| crystal | case | functional | remark | energy gained by binding 2 separate interstitial H atoms from 6.0 Å into a-InGaZnO4 (positive if bound), E_F at the middle of the a-InGaZnO4 band gap [eV] |
|---|---|---|---|---|
| O vacancy with 2 added H atoms near the amorphous SiO2/amorphous InGaZnO4 interface | 2.2 Å into the amorphous InGaZnO4 from interface 1 | r2SCAN meta-GGA | one site in one model; a lower structure may be missing; the passivant doesn't stay bonded at the defect; binding against interstitial H probably comes from the glass's unlike sites, not an attraction; includes a wider rearrangement of the stack; an unsure charge correction; not checked against measurements | 0.46 |